{"compound": "PtMnF6", "space_group": "R-3, no. 148", "system": "+2% strain applied along the [11-20] axis", "method": "PBEsol+DMFT", "calculated band gap Eg [eV]": 2.83}
{"compound": "ScHg2AgSe4", "space_group": "I-42m, no. 121", "system": "cell parameters taken from AgHg2AlSe4", "method": "r2SCAN", "calculated lowest direct bandgap [eV]": 1.025}